DFT results

## Mo/Si-terminated tetragonal MoSi2(110) surface with subsurface interstitial O, O areal density 1.9 nm⁻², energetically preferred site between 2.15 and 4.3 Å deep
rev-vdW-DF2 results
largest displacement of a host atom: 0.37 Å
strain energy of the host lattice: 1.64 eV

## adatom of chlorine on the (111)-oriented rhodium surface, Cl coverage 1.8 atoms/nm², lowest-energy site
rev-vdW-DF2 results
largest displacement of a host atom: 0.06 Å
strain energy of the host lattice: 0.09 eV

## atomic oxygen incorporated interstitially just below the Si-terminated (021) facet of ZrSi2, axes c < a < b, the most weakly bound atom of an adsorbed layer of 4.9 O atoms/nm² (3 per cell), with the others left on the surface, most stable site up to 2.58 Å deep
rev-vdW-DF2 results
largest displacement of a host atom (in the cell, from all its O atoms together): 0.50 Å
strain energy of the host lattice (in the cell, from all its O atoms together): 1.46 eV

## interstitially dissolved nitrogen just under the stepped (211) face of iridium, least strongly bound atom of the N adlayer (5.5 nm⁻², 4 per cell), lowest-energy site at a depth of up to 2.15 Å, other adatoms remaining on the surface
rev-vdW-DF2 results
largest displacement of a host atom (in the cell, from all its N atoms together): 0.86 Å
strain energy of the host lattice (in the cell, from all its N atoms together): 2.83 eV